trigonal CaMg2Bi2 [P-3m1] | r²SCAN | density 5.61 g/cm³ | energy above competing phases -91 meV/atom | cohesive energy 2.72 eV/atom; vs lab value: density = 5.8 g/cm³ (Al2CaSi2 type, direct density measurement)
tetragonal Mn4O3Se [P-4m2] | r2SCAN+rVV10 | density 4.90 g/cm³ | cohesive energy 4.77 eV/atom
monoclinic AgAuS [Cc] | r2SCAN+rVV10 | density 9.46 g/cm³ | energy above competing phases -15 meV/atom | cohesive energy 3.47 eV/atom; vs lab value: AgAuS (petrovskaite): density = 9.44 g/cm³ (X-ray density)
trigonal CaSn(BO3)2 [P-31c] | r²SCAN | density 4.15 g/cm³ | energy above competing phases 5 meV/atom | cohesive energy 6.10 eV/atom; vs lab value: CaSn(BO3)2 (nordenskiöldine, R-3): density = 4.2 g/cm³
tetragonal MgMnGe [P4/nmm] | r²SCAN | density 4.79 g/cm³ | energy above competing phases -41 meV/atom | cohesive energy 3.24 eV/atom | states at Fermi level 0.29 per eV per atom
triclinic U3O8(OH)2 [P-1] | r²SCAN | density 6.72 g/cm³ | energy above competing phases -12 meV/atom | cohesive energy 6.10 eV/atom
CoNiAl2 [Fm-3m] | r²SCAN | density 6.09 g/cm³ | energy above competing phases -8 meV/atom | cohesive energy 4.75 eV/atom | states at Fermi level 0.21 per eV per atom
tetragonal Li4Ca3SnBi2 [I4mm] | r2SCAN+rVV10 | density 4.64 g/cm³ | cohesive energy 2.93 eV/atom
tetragonal CoI6 [P-421c] | r2SCAN+U | density 3.85 g/cm³
rhombohedral GaCrV2O6 [R3] | r2SCAN+U | density 5.33 g/cm³ | energy above competing phases 21 meV/atom
LiWOF2 [P1] | r2SCAN+rVV10 | density 7.56 g/cm³ | energy above competing phases 398 meV/atom | cohesive energy 5.14 eV/atom
orthorhombic BaAg2SiSe4 [I222] | r2SCAN+rVV10 | density 5.61 g/cm³ | cohesive energy 3.94 eV/atom; vs lab value: BaAg2SiSe4 (tetragonal, I-42m): density = 5.631 g/cm³ (calculated from X-ray cell)